crystal  space group  case  method  remark  defect formation enthalpy ΔH_f [eV]
rhombohedral S3SbTl3  R3m  neutral Tl-site vacancy, 28-atom supercell, elemental reference states  PBE  doubtful: it includes the strain energy of another functional's geometry  1.45